Calculations on Li₂SiS₃(0 0 1) surface (space group Cc, no. 9) with r2SCAN+rVV10 yield a surface energy γ of 0.61 J m⁻².